First-principles data

Task: estimate the r2SCAN+U result for Fe3O24P6TiV2 (P1, #1).
Answer: bulk elastic modulus 149 GPa

Q: What does r2SCAN give for Sc4RhZn3 (Pmmm)?
A: The shortest Sc–Rh bond length is 2.77 Å and the shortest Sc–Zn bond length is 2.84 Å.

Task: estimate the r2SCAN result for Pd2BiTe (P-6m2).
Answer: modulus of elasticity in shear 26.9 GPa, modulus of elasticity 74.1 GPa, Poisson ratio 0.38, volumetric mass density 10.3 g/cc, bulk modulus of elasticity 102 GPa and universal anisotropic index 0.37

Q: What does r2SCAN+rVV10 give for AgBaNpSe3 (Cmcm, #63)?
A: The absolute value of the spin moment μS at the Np site (SOC included) is 3.60 μ_B and the total ms (with SOC) is 3.87 μB per formula unit.